First-principles data

Q: What does HSE06 ΔSCF on r2SCAN+rVV10 geometries give for a Cl atom (bonded to Ga of the surface; accepting 2 H bonds from O) of reacted SiCl4 (split into Cl3Si (on O) and Cl (on Ga)) on amorphous InGaZnO₄ with a surface OH density of 6.9 nm⁻² (θ = 0.86 nm⁻²) (remark: not checked against measurements; one small patch, and a learned potential made the glass; the surface is metastable, as it has a lower form; other products may be lower)?
A: The Cl 2p3/2 core-level shift (CLS) from the line of Cl bound to Si in gas-phase SiCl₄ is -3.68 eV.

Task: estimate the PBE0-D3(BJ)//ωB97X-D3(BJ) result for ZrCl(OH)⁻ formation by electron attachment to gas-phase ZrCl₂(OH) with loss of a neutral chlorine atom (remark: not checked against measurements).
Answer: reaction threshold energy from thermochemistry at 0 K 4.46 eV

Task: estimate the rev-vdW-DF2 result for WHCl5 adsorbed on W(110) (remark: a pose with a barely broken bond is lower; some starts fell apart, so it may be short-lived).
Answer: net atoms-in-molecules (AIM) charge of the adsorbate -1.87 e, adsorbate-induced work function change, one adsorbate per 1.14 nm² 0.34 eV and highest unscaled harmonic adsorbate frequency ω_max 1568 1/cm

Task: estimate the r2SCAN+rVV10 result for an antiparallel-stacked HfSe₂ bilayer in the AbC AcB configuration (compressed along the stacking direction at 4 GPa, stacking written bottom first, anions in caps) (remark: not checked against measurements).
Answer: vertical distance between the nearest atomic planes of adjacent layers 2.815 Å, electrostatic potential offset between vacuum plateaus (top minus bottom) 83.4 mV, rigid-layer shear (C) mode frequency 19.3 1/cm, out-of-plane rigid-layer mode frequency 44.7 1/cm, atom-averaged electrostatic potential of the upper layer minus that of the lower layer 65.8 mV and electron transfer between the layers (positive when the upper layer gains electrons) -2.02 ×10¹² cm⁻²

Task: estimate the LDA on r2SCAN geometries result for the intrinsic SF on (111) in InP in F4̄3m.
Answer: electron potential-energy step across the fault, towards the cation face 0.017 eV

Task: estimate the HSE06 result for a nearest-neighbor Ge_{Si}–N_{O} pair in alpha-quartz SiO₂ in P3₂21 (charge 0, spin 1/2, about C1 symmetry, nucleus: Ge with 3 O at 1.73 Å and 1 N at 1.80 Å, part of the defect, 1.8 Å from the atom with the most spin).
Answer: ⁷³Ge quadrupolar coupling constant 21.6 MHz, asymmetry parameter η 0.50, net spin within the atom's Voronoi cell 0.003 electrons, l = 0 projected spin population in the atom's PAW sphere -0.007 electrons, atomic p spin population ρ_p (PAW sphere) -0.010 electrons and d-orbital spin population in the atom's PAW sphere 0.009 electrons

Task: estimate the r2SCAN result for polar orthorhombic (Pca21) Hf₀.₅Zr₀.₅O₂ with La on 6.25% of the cation sites and compensating vacancies on 1.56% of the O sites (polar-phase (001) in-plane lattice, ε_∥ = -1%, this phase in its lowest-energy epitaxial orientation, single quasirandom Hf₁₅Zr₁₅La₂O₆₃ supercell) (remark: not checked against measurements).
Answer: energy difference from the polar Pca2_1 film, E − E_film(Pca2_1) 0.0 meV per formula unit

Q: What does HSE06 on r2SCAN+rVV10 geometries give for planar-constrained hexagonal h-GaN with 2.08% of the cations replaced by Li and 4.17% by Zr (cell and ions relaxed to zero stress, single Ga₄₅Zr₂LiN₄₈ SQS cell) (remark: not checked against measurements)?
A: The relative energy (wurtzite phase = 0) is 411.4 meV per formula unit.

Q: What does r2SCAN with a full core hole give for an O atom (neighbours Zn at 1.96 Å (which has 4 O), Zn at 2.02 Å (4 O), Zn at 2.03 Å (4 O), In at 2.13 Å (5 O)) in amorphous In-Zn mixed oxide with a molar In-to-Zn ratio of 1:3 (quenched sample no. 1, free of defects, convolved with a 1 eV broadening function, energies calibrated on the observed peak of ZnO) (remark: not checked against measurements; a learned potential made the glass)?
A: The absolute height of the 1st of 3 peaks in the oxygen K-edge absorption spectrum is 0.88 Mb, the O K-edge absorption cross section at the 2nd of 3 peaks is 0.85 Mb and the σ_peak (O K-edge XAS, peak 3 of 3) is 0.44 Mb.

Q: What does RPBE ΔSCF on r2SCAN+rVV10 geometries give for a C atom (bonded to H and 2 C; one of 2 alike) of gaseous cyclohexene (gas phase, single molecule)?
A: The C 1s core-electron binding energy (CEBE) relative to vacuum after calibration to a single measured line is 289.93 eV and the shift in C 1s core ionisation energy relative to carbon attached to 4 H in CH₄ gas is -0.92 eV.

Q: What does LC-ωPBE-D3(BJ)/SMD//B3LYP-D4 give for Ge–Si scission in SiGe by F⁻(aq) with NH₄⁺(aq) (cluster model: Ge(SiH₃)(OH)₂-SiH₃) (extra explicit H2O: 3, etchant: 1 mol/L, preassociated, mechanism: associative) (remark: this method missed its lab check; ωB97M-V's barriers for Ge and SiGe are far above those from measured etch rates)?
A: The Gibbs free energy of activation ΔG‡ at 25 °C for the greatest climb from the reactants or any previously reached minimum is 145.9 kJ mol⁻¹ and the base-10 logarithm of the per-bond Eyring rate in s⁻¹ at 25 °C and a pre-associated etchant concentration of 1 mol L⁻¹ is -12.8.

Task: estimate the r2SCAN result for P substituting for Si at the (114)[1-10] symmetric tilt grain boundary in C11b MoSi2 (substituting for Si 3.5 Å from the boundary plane, one solute atom per 0.81 nm²) (remark: not checked against measurements).
Answer: segregation energy E_seg (zero: solute substituting in bulk MoSi₂, negative: bound) -0.20 eV

Task: estimate the PBEsol on rescaled r2SCAN geometries result for a free-standing (001) nanofilm (thickness 1.07 nm) of TiSi₂ in Fddd (a < b < c setting, 5 atomic layers thick, ordered N adlayer on the top surface at 5.1 atoms/nm², T = 300 K, transport along [100]) (remark: not checked against measurements; for the clean film: functionals differ widely on its moments).
Answer: ballistic conductance normalised by that of the bare film for the same transport direction 0.862

Q: What does r2SCAN+rVV10 give for SiH₃(NiPr₂) on the Si(100)-(2×1):Cl surface, one Cl on every dimer atom (molecularly adsorbed at 0.85 per nm²)?
A: The minimum nonbonded Si(ads)···Cl(surf) distance is 3.59 Å and the largest change in Si-H bond length on adsorption is 0.011 Å.

Q: What does harmonic transition-state theory on optB88-vdW//rev-vdW-DF2 give for the reaction Ni(CH2CHCH2)(Cp)* + H* → Ni(CH2CHCH2)* + CpH* on Ni(111) (remark: the same calculation in rev-vdW-DF2 missed its lab check on barriers; the path may rise further; a lower path, on which other bonds change too, may exist; only an estimate, as no saddle converged)?
A: The log10 k_fwd (s⁻¹ per site, unit coverages) at 200 °C is 7.3, the log10 k_fwd (s⁻¹ per site, unit coverages) at 300 °C is 8.1, the log10 k_fwd (s⁻¹ per site, unit coverages) at 400 °C is 8.7 and the 300 °C reverse rate constant per site at unit coverages, log10(k/s⁻¹) is 0.6.

Task: estimate the PBE0-D3(BJ)//ωB97X-D3(BJ) result for the gas-phase dissociative ionization e⁻ + EtOH → CH2OH + CH3⁺ + 2 e⁻ (parent molecule: ethanol).
Answer: reaction threshold energy from thermochemistry at 0 K 13.56 eV

Task: estimate the DD-RSH-CAM result for a Pᵢ center in ordered In₀.₁₂₅Al₀.₈₇₅N in Cm (ordered alloy).
Answer: d_min(P–N), q = +3 1.63 Å, d_min(P–N), q = +1 1.58 Å, d_min(P–N), q = 0 1.63 Å and d_min(P–N), q = -1 1.71 Å

Q: What does r2SCAN+rVV10 give for a substrate-free Hf₀.₅Zr₀.₅O₂ film 8 cation layers thick, cut parallel to the (1̄01) plane of the monoclinic P21/c crystal (alternating Hf and Zr planes, 1 × (2 N substituted for 3 O) per 35 Å² cell on each surface) (remark: not checked against measurements)?
A: The mean cation q_Bader (cation layer 1 from the surface, two-face average) is 2.50 e, the mean cation q_Bader (cation layer 2 from the surface, two-face average) is 2.55 e, the mean cation q_Bader (cation layer 3 from the surface, two-face average) is 2.63 e and the mean cation q_Bader (cation layer 4 from the surface, two-face average) is 2.67 e.

Q: What does rev-vdW-DF2 give for Mo(CH2CHCH2)Cp adsorbed on Mo(110) (remark: this method missed its lab check)?
A: The formation energy w.r.t. Mo(s) + CH₄(g) + H₂(g) is 6.02 eV.

Task: estimate the r2SCAN result for an O atom (neighbours In at 2.11 Å (which has 4 O), Zn at 2.18 Å (4 O), Zn at 2.23 Å (5 O), In at 2.28 Å (5 O); 2.64 Å from the defect) at an O vacancy (charge +1; the missing O was bonded to 2 In and 1 Ga; nearest metals Ga at 1.8 Å, In at 2.2 Å, In at 2.2 Å, Ga at 3.3 Å and Ga at 3.5 Å) in a-InGaZnO (In:Ga:Zn = 1:1:2) (remark: not checked against measurements; a learned potential made the glass; it may ionize in a larger cell; this form is never the stable one in HSE06).
Answer: ¹⁷O isotropic hyperfine coupling constant -62.0 MHz, oxygen-17 principal hyperfine parameter A of smallest magnitude -51.8 MHz, intermediate-magnitude principal value of the ¹⁷O hyperfine tensor -52.7 MHz and ¹⁷O hyperfine principal value (largest in magnitude) -81.3 MHz

Q: What does LDA give for polar orthorhombic (Pca21) Hf₀.₅Zr₀.₅O₂ with Ba on 6.25% of the cation sites and compensating vacancies on 3.12% of the O sites ((001) film, +2% biaxial strain, Hf₁₅Zr₁₅Ba₂O₆₂ SQS cell, single domain, axis 1 = long axis, axis 3 ∥ P (fluorite reference)) (remark: not checked against measurements)?
A: The C44 is 81 GPa, the C55 is 69 GPa and the C66 is 88 GPa.

Q: What does PBE0-D3(BJ)//ωB97X-D3(BJ) give for the gas-phase dissociation GeMeI → GeMe + I (remark: not checked against measurements)?
A: The ΔE_diss(0 K) is 2.95 eV.

Task: estimate the r2SCAN+rVV10 result for a parallel bilayer of CdI2-type PbCl2 on InSe in AbbA CaB stacking (sites lettered from the bottom, anions in capitals, strained to a common lattice) (remark: not checked against measurements).
Answer: stacking energy relative to AbbA BcA -6.58 meV per unit cell, vertical distance between the nearest atomic planes of adjacent layers 2.965 Å, electrostatic potential offset between vacuum plateaus (top minus bottom) 26.0 mV, rigid-layer shear (C) mode frequency 14.8 1/cm, out-of-plane rigid-layer mode frequency 23.8 1/cm and electron transfer between the layers (positive when the upper layer gains electrons) -0.48 ×10¹² cm⁻²

Task: estimate the ωB97M-V//ωB97X-D3(BJ) result for the gas-phase process SeCl(NH₂)⁻ → SeCl⁻ + NH₂ (parent anion made up of loosely bound fragments) (remark: not checked against measurements).
Answer: 0 K dissociation energy 1.95 eV